r2SCAN gives LiMgPd [Pbam] (no spin) a calculated bandgap energy of 0.0 eV.

HSE06 predicts that Cs2PbB6O12 [R-3] has a calculated bandgap energy of 4.8 eV.

PBE predicts that CsCl-type CaPd [Pm-3m] has a calculated bandgap energy of 0.0 eV.

r2SCAN predicts that Be₃O₇TeZn [R3m] has a calculated bandgap energy of 1.8 eV.

HSE06 predicts that cubic Cs₂I₆Zr has a calculated bandgap energy of 2.6 eV.

r2SCAN predicts that H₂O₁₄Pb₃W₃Zn [R-3m] has a calculated bandgap energy of 1.7 eV.

r2SCAN gives Al₈Cu₄Mg [I4/mmm] a calculated bandgap energy of 0.0 eV.

r2SCAN gives O₁₂W₃Y₂ [R32] a calculated bandgap energy of 5.0 eV.